DFT results

V6ON5 (space group I4/mmm) by optB86b-vdW (remark: doubtful: it includes the strain energy of another functional's geometry) → formation energy per atom -0.99 eV per atom
Al$_{6}$Ga$_{2}$Mn (space group P$\bar{6}$, no. 174) by r2SCAN → D(E) averaged from about 0.4 eV below to about 0.4 eV above E$_{F}$ 0.322 states/eV per atom, E − E(P$\bar{6}$2m order, 0% unlike pairs) 68.30 meV per atom
GaNiW$_{4}$S$_{8}$ (space group F$\bar{4}$3m, no. 216) by PET-OMat-S (machine-learned potential) → formation energy per atom -0.57 eV per atom
Ga2B2As3Sb (space group P3m1), -2% biaxial strain in the (10-10) plane by TM → D(E) averaged from about 0.2 eV below to about 0.2 eV above E$_{F}$ 0.143 states/eV per atom